Simulation summary

Al substituting for Ge in SrAuCuGe2 (space group I-4m2) (1 in 10) was studied in HSE, where its energy of substitution equals -0.01 eV.
Within rVV10, Au substituting for Ti in TiS3 (space group P21/m) (1 in 8) is found to have an energy of substitution of 5.51 eV.
Within HSE, the point defect Te$_{\mathrm{Sb}}$ in CdGaSbSe (space group R3m, #160) (on 1 of 13 sublattice sites) (remark: doubtful) is found to have an energy of substitution of 0.30 eV.
Gd substituting for Sr in Sr2CuO3 (space group Immm) (1 in 10) was studied in HSE (remark: doubtful: it includes the strain energy of another functional's geometry), where its energy of substitution equals -3.11 eV.
P substituting for S (next to 1 Mg and 3 Mn) in Mg2CrMn3S8 (space group R-3m) (1 in 16) was studied in GGA-PBEsol, where its energy of substitution equals 1.03 eV.
Cl substituting for O (site 3 of 3) in Ru2O5 (space group C2/c) (1 in 20) was studied in HSE, where its energy of substitution equals 1.79 eV.
The point defect Ga$_{\mathrm{B}}$ in Fe$_{2}$Rh$_{6}$B (space group Fm$\bar{3}$m, #225) (on 1 of 4 sublattice sites) was studied in GGA-PBEsol, where its energy of substitution equals 4.81 eV.
In substituting for Si in Nb4SiC2 (space group Cmcm) (1 in 6) was studied in HSE, where its energy of substitution equals 2.33 eV.